First-principles data

## Ba3Mn2TiO9 [P63/mmc]
r2SCAN+U results
electron mass (in the ab plane): 13 m_e
electron mass (along c): 12 m_e

## Fe2P2O7 [P-1]
r2SCAN+U results
electron mass (at 38° from the normal to the bc plane): 11 m_e
electron mass (at 37° from c): 26 m_e

## Pb2TcBr8 [C2/m]
r2SCAN+rVV10 results
electron mass (at 17° from [10−1]): 5.8 m_e
electron mass (along b): 16 m_e
electron mass (at 8° from [101]): 16 m_e

## Rb2UNp2S6 [C2/m]
r2SCAN+rVV10 results
electron mass (along a): 1.4 m_e
electron mass (along b): 2.1 m_e

## C14H24O2 [P21]
r2SCAN+rVV10 results
electron mass (at 3° from the normal to the bc plane): 28 m_e
electron mass (along b): 40 m_e

## LuZn3P3 [P63/mmc]
r2SCAN results
electron mass (in the ab plane): 0.28 m_e
electron mass (along c): 29 m_e

## Nb2OTe4Cl10 [P-1]
r2SCAN+rVV10 results
electron mass (at 14° from the normal to the bc plane): 0.96 m_e
electron mass (at 25° from b): 1.9 m_e
electron mass (at 16° from c): 3.4 m_e

## monoclinic Na2B12H12
r2SCAN results
electron mass (along b): 0.54 m_e
electron mass (at 17° from the normal to the bc plane): 0.55 m_e
electron mass (at 17° from c): 0.59 m_e

## KDyMgBr6 [P-31c]
r2SCAN+rVV10 results
electron mass (in the ab plane): 1.7 m_e
electron mass (along c): 6.5 m_e

## CaMn4O8 [P-1]
r2SCAN+U results
electron mass (at 4° from c): 0.79 m_e
electron mass (at 18° from the normal to the bc plane): 2.0 m_e

## CuAsP [P21/c]
r2SCAN results
electron mass (at 6° from the normal to the ab plane): 0.37 m_e
electron mass (along b): 0.47 m_e
electron mass (at 6° from a): 0.56 m_e

## Sr5(PO4)3F [P63/m]
r2SCAN results
electron mass (in the ab plane): 0.50 m_e
electron mass (along c): 0.49 m_e

## GdScH2Cl4 [P-6m2]
r2SCAN+rVV10 results
electron mass (in the ab plane): 2.7 m_e

## CsK3Cu2P2 [Pm]
r2SCAN+rVV10 results
electron mass (along b): 0.24 m_e
electron mass (at 14° from a): 0.63 m_e
electron mass (at 14° from the normal to the ab plane): 0.77 m_e

## NH4InBr4 [I41/a]
r2SCAN+rVV10 results
electron mass (in the ab plane): 0.48 m_e
electron mass (along c): 0.55 m_e

## Rb3Nb2S11 [P21/c]
r2SCAN+rVV10 results
electron mass (at 6° from the normal to the bc plane): 4.0 m_e
electron mass (along b): 7.7 m_e
electron mass (at 6° from c): 13 m_e